* ordered Mg<sub>0.5</sub>Cd<sub>0.25</sub>Zn<sub>0.25</sub>O (P3m1), under biaxial strain of +1.2% in the (0001) plane: r2SCAN meta-GGA (remark: without LO-TO splitting) top optical phonon 616 cm⁻¹
* HfLa<sub>2</sub>MgO<sub>6</sub> (R-3): SevenNet-l3i5 (machine-learned potential) (remark: without LO-TO splitting) top optical phonon 684 cm⁻¹